{"compound": "ZrCuSiAs-type MnLaAsO", "method": "DFT-r2SCAN", "E_form [eV per atom]": -2.20}
{"compound": "Al2TeS4", "space_group": "P42/mnm, #136", "method": "r²SCAN+rVV10", "magnetic moment [μ_B/atom]": 0.00}
{"compound": "Rh2Ca3Ge3", "space_group": "Cmcm, #63", "method": "DFT-r2SCAN", "current spin polarization P (majority minus minority) [%]": 0.0, "smallest principal value of the plasma frequency tensor [eV]": 1.90, "plasma frequency maximized over polarization directions [eV]": 4.08, "product of bulk resistivity and electron mean free path [10⁻¹⁶ Ω m²]": 25.2, "resistivity–mean free path product along the most favorable axis [10⁻¹⁶ Ω m²]": 12.3, "ρ_0λ along the worst transport axis [10⁻¹⁶ Ω m²]": 54.6}
{"compound": "Cs2As2P", "space_group": "Fmmm, #69", "method": "r²SCAN+rVV10", "mean atomic volume [Å3/atom]": 37.7}
{"compound": "H8Si7O3F6", "space_group": "P1, #1", "method": "DFT-HSE06", "theoretical smallest direct gap [eV]": 4.09}
{"compound": "Pb2VO2(SeO3)2Cl", "space_group": "P21", "method": "DFT-r2SCAN", "ε_∞": 4.59, "frequency of the lowest Γ-point optical mode [cm⁻¹]": 34, "highest optical phonon frequency for q → 0 including the nonanalytic term [cm⁻¹]": 968, "average frequency of the IR-active modes [cm⁻¹]": 84}
{"compound": "ZrN2", "space_group": "I4/mcm, #140", "method": "DFT-r2SCAN", "mean atomic volume [Å3/atom]": 10.0}
{"compound": "CrW2B4", "space_group": "Immm, #71", "method": "DFT-r2SCAN", "mean atomic volume [Å3/atom]": 9.3}
{"compound": "Co3GdB2", "space_group": "P6/mmm, #191", "method": "PBEsol, quasi-harmonic to first order", "mean linear thermal expansivity at 300 K calculated with the PBEsol functional [10⁻⁶/K]": 8.2, "average α_L (PBEsol, 300–1000 K) [10⁻⁶/K]": 9.6, "PBEsol Grüneisen parameter γ at 300 K": 1.62, "thermal pressure coefficient αK_T at 300 K (PBEsol) [MPa/K]": 5.32, "coefficient of linear thermal expansion parallel to the a axis at 300 K calculated with PBEsol [10⁻⁶/K]": 4.0, "CTE along b at 300 K (PBEsol) [10⁻⁶/K]": 4.0}
{"compound": "In4Mg5Li6Cl20", "space_group": "C2/m, #12", "system": "spin-restricted", "method": "r²SCAN+rVV10", "mean atomic volume [Å3/atom]": 21.7}
{"compound": "double perovskite NbLuBa2O6", "method": "DFT-HSE06", "theoretical smallest direct gap [eV]": 4.53}
{"compound": "In5IrAc", "space_group": "P4/mmm, #123", "method": "anisotropic Eliashberg theory in PBEsol", "anisotropic Eliashberg T_c [K]": 0.0}
{"compound": "D022 HfAl3", "space_group": "I4/mmm", "method": "DFT-r2SCAN", "E_form [eV per atom]": -0.42}
{"compound": "HgMgLi2", "space_group": "F-43m, #216", "method": "DFT-r2SCAN", "mean atomic volume [Å3/atom]": 18.2}
{"compound": "VNa3Se3S", "space_group": "R3c, #161", "method": "r²SCAN+rVV10", "calculated density [g/cm^3]": 3.42, "energy relative to the most stable decomposition products [meV per atom]": 3, "E_coh [eV per atom]": 3.56}
{"compound": "ThAsSe", "space_group": "P4/nmm, #129", "method": "r²SCAN+rVV10", "plasma frequency maximized over polarization directions [eV]": 5.98, "plasma frequency anisotropy ω_p,mid/ω_p,min": 4.7}
{"compound": "CaSrBaSeO6", "space_group": "F-43m, #216", "method": "DFT-r2SCAN", "magnetic moment [μ_B/atom]": 0.00}
{"compound": "Ti2SnB2", "space_group": "P-6m2", "method": "DFT-r2SCAN", "electrical resistivity at 300 K [uOhm cm]": 10.0}
{"compound": "SrNiGe2", "space_group": "Cmcm", "method": "r²SCAN+rVV10, from the Fermi surface", "direction-averaged plasma frequency [eV]": 4.54}
{"compound": "TiNaKO3", "space_group": "I4mm, #107", "method": "DFT-r2SCAN", "magnetic moment [μ_B/atom]": 0.00}
{"compound": "demicheleite-(Br) (bismuth thiobromide)", "method": "r²SCAN, averaged at 300 K", "avg. m_h* [m₀]": 1.53}
{"compound": "barium carbodiimide (BaCN2)", "space_group": "I4/mcm, #140", "method": "G0W0 with spin-orbit coupling", "theoretical band gap E_g [eV]": 4.68}
{"compound": "Ta3Na2O6", "space_group": "P-62m, #189", "method": "r²SCAN+rVV10", "optical transmission window width above the lowest-energy plasmon [eV]": 1.89, "hyperbolic bandwidth [eV]": 0.73, "C* value in CIELAB colour space": 8, "CIE L*": 48, "color coordinate a*": 0.00, "b* component in CIE L*a*b* color space": -8}
{"compound": "GaCsH3", "space_group": "C2/m, #12", "method": "r²SCAN+rVV10", "theoretical smallest direct gap [eV]": 3.59}